Q: What does r2SCAN + SOC give for monoclinic Ba₂SiS₈O₂₈ in #14?
A: The spin-splitting energy ΔE (VB) is 0.00 meV, the linear-in-k valence-band spin-splitting parameter is 0.00 eV Å, the conduction-band spin splitting is 0.00 meV and the spin-splitting coefficient α for conduction electrons is 0.00 eV Å.

Q: What does r2SCAN + SOC give for monoclinic Tl₂AgPaS₄ in #10?
A: The spin-splitting energy ΔE (VB) is 0.00 meV, the linear-in-k valence-band spin-splitting parameter is 0.00 eV Å, the conduction-band spin splitting is 0.00 meV and the spin-splitting coefficient α for conduction electrons is 0.00 eV Å.

Task: estimate the r2SCAN + SOC result for orthorhombic Bi₂SnO₅ in #62.
Answer: spin-splitting energy ΔE (VB) 0.00 meV, linear-in-k valence-band spin-splitting parameter 0.00 eV Å, conduction-band spin splitting 0.00 meV and spin-splitting coefficient α for conduction electrons 0.00 eV Å

Q: What does r2SCAN + SOC give for orthorhombic Cs₂NiMoSe₄ in #70?
A: The spin-splitting energy ΔE (VB) is 0.00 meV, the linear-in-k valence-band spin-splitting parameter is 0.00 eV Å, the conduction-band spin splitting is 0.00 meV and the spin-splitting coefficient α for conduction electrons is 0.00 eV Å.

Q: What does r2SCAN + SOC give for cubic RbMgBO₃ in #198?
A: The spin-splitting energy ΔE (VB) is 5 meV and the conduction-band spin splitting is 0.00 meV.

Q: What does r2SCAN + SOC give for Cs4PoO4 in P-1?
A: The spin-splitting energy ΔE (VB) is 0.00 meV, the linear-in-k valence-band spin-splitting parameter is 0.00 eV Å, the conduction-band spin splitting is 0.00 meV and the spin-splitting coefficient α for conduction electrons is 0.00 eV Å.

Task: estimate the r2SCAN + SOC result for monoclinic SrHfBr₆ in #12.
Answer: spin-splitting energy ΔE (VB) 0.00 meV, linear-in-k valence-band spin-splitting parameter 0.00 eV Å, conduction-band spin splitting 0.00 meV and spin-splitting coefficient α for conduction electrons 0.00 eV Å

Task: estimate the r2SCAN + SOC result for Bi2(SeO3)2(SeO4) in C2/c.
Answer: spin-splitting energy ΔE (VB) 0.00 meV, linear-in-k valence-band spin-splitting parameter 0.00 eV Å, conduction-band spin splitting 0.00 meV and spin-splitting coefficient α for conduction electrons 0.00 eV Å

Q: What does r2SCAN + SOC give for monoclinic PdNb₂O₆ in #15?
A: The spin-splitting energy ΔE (VB) is 0.00 meV, the linear-in-k valence-band spin-splitting parameter is 0.00 eV Å, the conduction-band spin splitting is 0.00 meV and the spin-splitting coefficient α for conduction electrons is 0.00 eV Å.

Task: estimate the r2SCAN + SOC result for Na2ZnSn2S6 in Fdd2.
Answer: spin-splitting energy ΔE (VB) 2 meV, linear-in-k valence-band spin-splitting parameter 0.08 eV Å and conduction-band spin splitting 0.00 meV

Q: What does r2SCAN + SOC give for tetragonal CuInCl₄ in #82?
A: The spin-splitting energy ΔE (VB) is 40 meV and the conduction-band spin splitting is 0.00 meV.

Q: What does r2SCAN + SOC give for monoclinic K₂BeCl₄ in #11?
A: The spin-splitting energy ΔE (VB) is 0.00 meV, the linear-in-k valence-band spin-splitting parameter is 0.00 eV Å, the conduction-band spin splitting is 0.00 meV and the spin-splitting coefficient α for conduction electrons is 0.00 eV Å.

Q: What does r2SCAN + SOC give for triclinic Hg₂SnF₆ in #2?
A: The spin-splitting energy ΔE (VB) is 0.00 meV, the linear-in-k valence-band spin-splitting parameter is 0.00 eV Å, the conduction-band spin splitting is 0.00 meV and the spin-splitting coefficient α for conduction electrons is 0.00 eV Å.

Q: What does r2SCAN + SOC give for rhombohedral TlInSn₂Br₆ in #146?
A: The spin-splitting energy ΔE (VB) is 21 meV, the linear-in-k valence-band spin-splitting parameter is 0.15 eV Å and the conduction-band spin splitting is 110 meV.

Task: estimate the r2SCAN + SOC result for BaCaMgBi2 in Cmc21.
Answer: spin-splitting energy ΔE (VB) 28 meV, linear-in-k valence-band spin-splitting parameter 0.68 eV Å, conduction-band spin splitting 0.00 meV and spin-splitting coefficient α for conduction electrons 0.28 eV Å

Q: What does r2SCAN + SOC give for BaSrMgF6 in P-31c?
A: The spin-splitting energy ΔE (VB) is 0.00 meV, the linear-in-k valence-band spin-splitting parameter is 0.00 eV Å, the conduction-band spin splitting is 0.00 meV and the spin-splitting coefficient α for conduction electrons is 0.00 eV Å.

Q: What does r2SCAN + SOC give for tetragonal Ag₂ZnSnS₄ in #82?
A: The spin-splitting energy ΔE (VB) is 2 meV, the linear-in-k valence-band spin-splitting parameter is 0.09 eV Å, the conduction-band spin splitting is 0.00 meV and the spin-splitting coefficient α for conduction electrons is 0.05 eV Å.

Task: estimate the r2SCAN + SOC result for orthorhombic Pb₂ZrF₈ in #62.
Answer: spin-splitting energy ΔE (VB) 0.00 meV, linear-in-k valence-band spin-splitting parameter 0.00 eV Å, conduction-band spin splitting 0.00 meV and spin-splitting coefficient α for conduction electrons 0.00 eV Å

Q: What does r2SCAN + SOC give for monoclinic Sr₃Ta₂O₈ in #15?
A: The spin-splitting energy ΔE (VB) is 0.00 meV, the linear-in-k valence-band spin-splitting parameter is 0.00 eV Å, the conduction-band spin splitting is 0.00 meV and the spin-splitting coefficient α for conduction electrons is 0.00 eV Å.

Task: estimate the r2SCAN + SOC result for triclinic LiAu(IO₃)₄ in #2.
Answer: spin-splitting energy ΔE (VB) 0.00 meV, linear-in-k valence-band spin-splitting parameter 0.00 eV Å, conduction-band spin splitting 0.00 meV and spin-splitting coefficient α for conduction electrons 0.00 eV Å

Q: What does r2SCAN + SOC give for monoclinic C₄H₁₀O₆Zn in #15?
A: The spin-splitting energy ΔE (VB) is 0.00 meV, the linear-in-k valence-band spin-splitting parameter is 0.00 eV Å, the conduction-band spin splitting is 0.00 meV and the spin-splitting coefficient α for conduction electrons is 0.00 eV Å.

Task: estimate the r2SCAN + SOC result for tetragonal ordered Rb₀.₇₅Na₀.₂₅F in #139.
Answer: spin-splitting energy ΔE (VB) 0.00 meV, linear-in-k valence-band spin-splitting parameter 0.00 eV Å, conduction-band spin splitting 0.00 meV and spin-splitting coefficient α for conduction electrons 0.00 eV Å

Q: What does r2SCAN + SOC give for monoclinic KPb₂Cl₅ in #14?
A: The spin-splitting energy ΔE (VB) is 0.00 meV, the linear-in-k valence-band spin-splitting parameter is 0.00 eV Å, the conduction-band spin splitting is 0.00 meV and the spin-splitting coefficient α for conduction electrons is 0.00 eV Å.

Task: estimate the r2SCAN + SOC result for monoclinic AuAsO₂ in #5.
Answer: spin-splitting energy ΔE (VB) 11 meV, linear-in-k valence-band spin-splitting parameter 0.53 eV Å, conduction-band spin splitting 17 meV and spin-splitting coefficient α for conduction electrons 0.46 eV Å

Q: What does r2SCAN + SOC give for triclinic C₁₃H₁₆N₂O₆S in #1?
A: The spin-splitting energy ΔE (VB) is 0.00 meV and the conduction-band spin splitting is 0.00 meV.

Task: estimate the r2SCAN + SOC result for monoclinic ordered Bi₂Te₀.₅S₂.₅ in #12.
Answer: spin-splitting energy ΔE (VB) 0.00 meV, linear-in-k valence-band spin-splitting parameter 0.00 eV Å, conduction-band spin splitting 0.00 meV and spin-splitting coefficient α for conduction electrons 0.00 eV Å

Q: What does r2SCAN + SOC give for Rb2KIrCl6 in P-3m1?
A: The spin-splitting energy ΔE (VB) is 0.00 meV, the linear-in-k valence-band spin-splitting parameter is 0.00 eV Å, the conduction-band spin splitting is 0.00 meV and the spin-splitting coefficient α for conduction electrons is 0.00 eV Å.

Q: What does r2SCAN + SOC give for rhombohedral Li₆OCl₄ in #167?
A: The spin-splitting energy ΔE (VB) is 0.00 meV, the linear-in-k valence-band spin-splitting parameter is 0.00 eV Å, the conduction-band spin splitting is 0.00 meV and the spin-splitting coefficient α for conduction electrons is 0.00 eV Å.

Task: estimate the r2SCAN + SOC result for sodalite-type Na₄Ga₃Ge₃O₁₂(BH₄).
Answer: spin-splitting energy ΔE (VB) 0.00 meV and conduction-band spin splitting 0.00 meV

Task: estimate the r2SCAN + SOC result for RbSnI2Br in P21/m.
Answer: spin-splitting energy ΔE (VB) 0.00 meV, linear-in-k valence-band spin-splitting parameter 0.00 eV Å, conduction-band spin splitting 0.00 meV and spin-splitting coefficient α for conduction electrons 0.00 eV Å

Task: estimate the r2SCAN + SOC result for triclinic Ga(PHS₃)(SH) in #1.
Answer: spin-splitting energy ΔE (VB) 28 meV and conduction-band spin splitting 4 meV

Q: What does r2SCAN + SOC give for triclinic C₃₅H₃₃NO₄S in #1?
A: The spin-splitting energy ΔE (VB) is 0.00 meV and the conduction-band spin splitting is 0.00 meV.